Simulation summary

| Formula | Symmetry | System | Functional | Remark | Result |
|---|---|---|---|---|---|
| indium zinc oxide (amorphous, 5 In per 1 Zn) | - | O atom (bonded to 3 In; to 3 In and 1 Zn without the defect; 2.67 Å from the defect) at interstitial H (charge -1; as H on metal; nearest metals In at 1.9 Å, In at 2.0 Å, In at 2.7 Å, In at 2.9 Å and In at 3.4 Å) | r2SCAN | such values missed their lab check; a learned potential made the glass; usually not the lowest form at this charge; includes a lasting rearrangement of the glass; the sign means little, as η is near 1 | quadrupole coupling C_Q of ¹⁷O 4.13 MHz; field-gradient asymmetry η 0.99 |
| clean (110) surface of Mo | - | reaction Ti(NMe2)4 → Ti(NMe2)3* + NMe2* (dissociative adsorption), surface cell area 1.12 nm² | rev-vdW-DF2//r²SCAN+rVV10 | not checked against measurements | adsorption energy before reaction (negative if bound) -3.10 eV; reaction energy (from the separated reactants to the product) -2.73 eV; reaction energy (from the separated reactants to the product, at the best site found) -3.49 eV |
| AlN (wurtzite), Li content 12.5% and Ta content 12.5% of cation sites | - | zero stress, single Al<sub>36</sub>Li<sub>6</sub>Ta<sub>6</sub>N<sub>48</sub> SQS, monodomain state | HSE06 | the same calculation in r2SCAN+rVV10 missed its lab check | piezoelectric constant d33 15.9 pm/V; piezoelectric constant d31 -5.5 pm/V; piezoelectric constant d15 -1.9 pm/V; piezoelectric constant d33,f of a clamped film (along c) 9.74 pm/V |
| cubic (zinc blende) GaN with 6.25 cation% substitutional Be and compensating N vacancies (2.08% of N sites) | - | cell and ions relaxed to zero stress, single Ga<sub>45</sub>Be<sub>3</sub>N<sub>47</sub> SQS cell | r²SCAN+rVV10 | not checked against measurements | energy relative to the wurtzite phase -4.0 meV per formula unit |
| bare Si(100), with buckled dimers (p(2×2)) | - | Cl atom (bonded to Zr, and to Si of the surface; one of 2 alike) of intact adsorbed ZrCl4, coverage 0.85 per nm² | r²SCAN+rVV10 | partly dissociated, with a bond stretched by over 18%; at best metastable, as a reacted form is lower | bond length Cl-Zr 2.76 Å; bond length Cl-Si (to the surface) 2.18 Å; height above the adsorbate-free surface's top heavy atom 1.7 Å |
| fourth transition state in the aqueous cleavage of the Si-N bond of Si(NH2)2F-NH2 (a cluster model of silicon nitride) by HF with H3O⁺ | - | 3 further explicit waters, etchant at 1 mol/L, its parts already together, associative path; at this point: Si-N breaks | B3LYP-D4/C-PCM | - | Si-N distance (bond to the leaving group) 2.966 Å; magnitude of the imaginary frequency 120 cm-1 |
| zincblende SiC | - | sodium in an interstitial position (Na<sub>i</sub>) | HSE06 | a lower state may be missing; this method missed its lab check | highest stable charge 1 e; lowest stable charge 0.00 e |
| Si<sub>3</sub>N<sub>4</sub> (amorphous, 4.3 NH<sub>2</sub> + 4.3 NH per nm²) | - | reacted benzaldehyde (inserted into a surface Si-N bond), surface coverage 0.86 nm⁻² | r²SCAN on r²SCAN+rVV10 geometries | one small patch, and a learned potential made the glass; the surface is metastable, as it has a lower form; other products may be lower | shift of the vacuum level by the adsorbate (relative to the adsorbate-free surface) -0.26 eV |
| MeSO3H adsorbed on bare W(110) | - | coverage 0.88 per nm², intact | vdW-DF2 | at best metastable, as a reacted form is lower in r2SCAN+rVV10 | shortest bond from adsorbate O to surface W 2.31 Å |
| AlN (wurtzite), Zn content 8.33% and Ta content 4.17% of cation sites | - | cell and ions relaxed to zero stress, single Al<sub>42</sub>Zn<sub>4</sub>Ta<sub>2</sub>N<sub>48</sub> SQS cell | r²SCAN+rVV10 | - | effective coordination number of N 3.9; mean bond length of N 1.901 Å |
| Pt | Fm-3m, cubic | palladium substitutional (Pd<sub>Pt</sub>) | PBEsol | this method missed its lab check | relaxation volume -0.6 Å³; slope of the formation energy with tensile biaxial strain in the (111) plane 9 meV/%; slope of the formation energy with tensile strain under uniaxial stress along [100] 2 meV/% |
| amorphous Ga2O3 | - | O atom (bonded to 3 Ga; 2.21 Å from the defect) at an O vacancy (charge 0; the missing O was bonded to 3 Ga; nearest metals Ga at 1.4 Å, Ga at 1.5 Å, Ga at 2.3 Å, Ga at 3.2 Å and Ga at 3.6 Å) | LAK on r²SCAN geometries | such values missed their lab check; a learned potential made the glass | quadrupole coupling C_Q of ¹⁷O 4.28 MHz |
| a-SiO<sub>2</sub> with a surface OH coverage of 4.1 per nm² | - | reaction C3H9Si* + NH3 → C3H11NSi + H* at a full inhibitor layer of (dimethylamino)trimethylsilane (bound by SiMe3(NMe2) + H* → SiC3H9* + C2H7N; 2.8 per nm²), in-plane cell area 1.45 nm², pressure of the gas 10 Pa | transition-state theory on optB88-vdW//r²SCAN+rVV10 | r2SCAN+rVV10 missed its lab check on layers' densities and losses; one patch of a glass that a learned potential made; the loss may only thin the layer; the slab has a lower form | log10 of the net rate per site in s⁻¹, ignoring competing reactions (150 °C) -11.6; log10 of the net rate per site in s⁻¹, ignoring competing reactions (250 °C) -9.4; log10 of the net rate per site in s⁻¹, ignoring competing reactions (350 °C) -7.9; log10 of the net rate per site in s⁻¹, ignoring competing reactions (450 °C) -6.7 |
| polar o-phase (Pca21) Hf<sub>0.5</sub>Zr<sub>0.5</sub>O<sub>2</sub> (011) film with 8 layers of metal ions and vacuum on both sides | - | polar axis along c, alternating Hf/Zr layers, substitution of 2 F for one O, 1 per face per 37 Å² cell, face polarity labels taken from the as-cut slab | r²SCAN+rVV10 | not checked against measurements; the film left that phase as it relaxed, and what it became depends on the search | spacing between cation layers 1 and 2 (counted from the polarization's positive face) 1.473 Å; spacing between cation layers 2 and 3 (counted from the polarization's positive face) 1.983 Å; spacing between cation layers 3 and 4 (counted from the polarization's positive face) 1.691 Å; spacing between cation layers 4 and 5 (counted from the polarization's positive face) 1.941 Å; spacing between cation layers 5 and 6 (counted from the polarization's positive face) 1.753 Å; spacing between cation layers 6 and 7 (counted from the polarization's positive face) 1.952 Å |
| Si(001)-2×1 with H termination | - | reaction SiH3CH3(g) + H* → SiH2CH3* + H2(g) (exchange with a surface group; the two bonds swap partners) at a surface Ge atom next to Ge, 2.36 nm² surface cell | HSE06-D3(BJ)//r²SCAN+rVV10 with a ωB97M-V cluster correction | not checked against measurements | adsorption energy before reaction (negative if bound) -0.32 eV; reaction energy (from the separated reactants to the separated products) -0.29 eV; reaction energy (from the separated reactants to the adsorbed products, before desorption) -0.32 eV; desorption energy of the gaseous product 0.03 eV |
| [Cu(C<sub>2</sub>H<sub>3</sub>O<sub>2</sub>)(H<sub>2</sub>O)<sub>5</sub>]⁺(aq) | - | octahedral, doublet, ligand bound by 1 carboxyl O; ligand, in any protonation state: acetate | ωB97M-V/SMD//B3LYP-D4 with no outer waters | - | HOMO energy -10.464 eV; LUMO energy (may be a diffuse state) -0.717 eV; continuum solvation energy -318.6 kJ/mol; dipole moment (about the center of mass) 9.29 D |
| diamond (C) | - | aluminum in an interstitial position (Al<sub>i</sub>), q = +2, 1 unpaired spin, without phonon-carrier scattering | r²SCAN + T-matrix and Boltzmann transport | this method missed its lab check on dopants that give free carriers; leaves out scattering by the defect's spin or reorientation; rough, as it's largely extrapolated to long waves | lattice thermal conductivity at 300 K (1e21 defects/cm³) 208 W/(m K) |
| Rh(acac)3-based thermal ALD of rhodium on rhodium (111) with HCHO as the reactant gas | - | doses: 10 Pa for 2 s then 100 Pa for 10 s, with 5 s purges, acac: acetylacetonate | a mean-field microkinetic model on RPBE//rev-vdW-DF2 (worse than guessing on published processes) | this model missed its lab check; the model has no sink for the precursor's carbon, so any that stays limits growth; no growth of Rh; that may be false, as this functional puts deposition too far uphill | net Rh growth per cycle (100 °C) 0.00 atoms/nm²; net Rh growth per cycle (200 °C) 0.00 atoms/nm²; net Rh growth per cycle (300 °C) 0.00 atoms/nm²; net Rh growth per cycle (400 °C) 0.00 atoms/nm² |
| amorphous InGaZnO<sub>4</sub> cooled from the melt at 3 K/ps | - | O atom (bonded to 3 In and 1 Zn at 1.96 to 2.36 Å), defect-free quenched configuration #4 | r2SCAN | such values missed their lab check; a learned potential made the glass | quadrupole coupling C_Q of ¹⁷O -2.32 MHz; field-gradient asymmetry η 0.40 |
| gas-phase reaction Zr(CH2SiMe3)(NMe2)3 → Zr(NMe2)3 + CH2SiMe3 | - | - | ωB97M-V//PBE0-D3(BJ) | not checked against measurements | bond dissociation enthalpy at 298 K 327.7 kJ/mol; Gibbs energy of reaction at 298 K and 1 bar 267 kJ/mol; Gibbs energy of reaction at 500 K and 1 bar 224 kJ/mol; Gibbs energy of reaction at 700 K and 1 bar 181 kJ/mol |
| zincblende GaAs | - | silver replacing gallium (Ag<sub>Ga</sub>), net charge -2 e | HSE06 | - | distance from Ag to As (the 4 nearest As) 2.51 Å; stretching force constant between Ag and As (the 4 nearest As) 5.0 eV/Å² |
| an N vacancy near the interface of pseudomorphic Al0.25Ga0.75N on GaN(0001) | - | 6.1 Å into the Al0.25Ga0.75N from interface 1, the Ga face, (0001), of GaN against Al0.25Ga0.75N, at a site bonded to 1 Al + 3 Ga | HSE06 | one site in one model; one charge is only metastable; this method missed its lab check | transition level above valence band of GaN (0/-1) 3.31 eV; transition level below conduction band of GaN (0/-1) -0.10 eV; transition level above valence band of Al0.25Ga0.75N (0/-1) 3.47 eV; transition level below conduction band of Al0.25Ga0.75N (0/-1) 0.24 eV |
| aqueous ligand substitution [MnF<sub>2</sub>(H<sub>2</sub>O)<sub>4</sub>] + F⁻ → [MnF<sub>3</sub>(H<sub>2</sub>O)<sub>3</sub>]⁻ + H<sub>2</sub>O | - | - | LC-ωPBE-D3(BJ)/SMD//B3LYP-D4 with no outer waters | the same calculation in ωB97M-V/SMD missed its lab check; the method's mean absolute error on like measurements is 8.8 log units | log10 of the binding constant at 25 °C 7.7 |
| wurtzite AlN | P6<sub>3</sub>mc, hexagonal | carbon replacing nitrogen (C<sub>N</sub>) | r²SCAN with HSE06 band edges | a further charge may be stable; a charge may not be stable; this method missed its lab check | highest stable charge 5 e |